[DFT (PBEsol)] MgSnPAs (space group Cc): atomic volume = 26.1 Å^3/atom
[r²SCANh] AgSbS2 (space group Pnma): theoretical band gap = 1.98 eV [lab value: AgSbS2 (phase not stated): band gap 1.72 eV]
[SevenNet-l3i5 (machine-learned potential)] intermetallic Zr₃IrNi₂Zn₃ (space group P6̄2m) (remark: without LO-TO splitting): highest phonon wavenumber at q = 0 (without LO–TO splitting) = 227 cm^-1
[AM05] Sr2SiO4 (space group I4/mmm): atomic volume = 12.0 Å^3/atom
[r²SCAN+SOC] intermetallic HfNiZn₁₁ (space group P1̄), neutral Zn-site vacancy (next to 2 Ni and 8 Zn), 26-atom supercell, referenced to the pure elements: defect formation energy = 1.05 eV
[SevenNet-0 (machine-learned potential)] MnFe2Ga3 (space group Cmmm), Ru substituting for Fe, 1 in 12: ΔE_sub = -0.26 eV
[DFT (r2SCAN)] Ca₄PoTe₃ (space group Pm3̄m): polycrystalline shear wave velocity = 2.328 km s⁻¹, Debye temperature ΘD from the average sound velocity = 238.9 K
[r²SCAN+rVV10] rammelsbergite (NiAs₂) (space group Pnnm), (100) surface, 7.1 Å thick layer: theoretical band gap = 0.00 eV [lab value: bulk NiAs2 (β, rammelsbergite, marcasite type, Pnnm): band gap 0.05 eV (ceramic, thermal gap, approximate, from data at 400-500 K, resistivity vs temperature)]
[r²SCAN+D3(BJ)] PoSbBr (space group P3m1), Sc substituting for Po, 1 in 9: average distance from the impurity site to the 3 nearest atoms = 2.575 Å, per-atom volume change ΔV/V0 = -0.278 %
[r²SCAN+rVV10] BaMnAs₂O₈(100) surface (space group C2/m), 12.1 Å thick layer (remark: not the ground state): surface energy γ = 1.54 J/m²
[DFT (PBEsol)] InGa₅Al₄P₆Sb₄ (space group C2): atomic volume = 24.0 Å^3/atom
[v2-sregTM] intermetallic Co₈PdPtNi₄ (space group Pm): N(E) within ~0.4 eV of EF = 1.080 states/eV per atom, electron spin polarization in an energy window around EF = -70.71 %, maximum spin magnetic moment on a single atom = 1.870 μB